Calculated properties

Crystal & Symmetry & Functional & Remark & Excess enthalpy over a mechanical mixture of I4/mmm RbBrF and I4/mmm CsBrF [meV atom⁻¹] \\
\hline
CsRb$_{3}$Br$_{4}$F$_{4}$ & #38 & mBEEF & doubtful: it includes the strain energy of another functional's geometry & 6.192 \\
CsRbBr$_{2}$F$_{2}$ & #63 & LAK & doubtful: it includes the strain energy of another functional's geometry & 9.855 \\